Calculated properties

Ti2AlO5(001) [No. 63], 9.7 Å film / optPBE-vdW / work function φ: 3.60 eV
AuSnSb(001) [No. 61], 6.6 Å film / r²SCAN / work function φ: 4.56 eV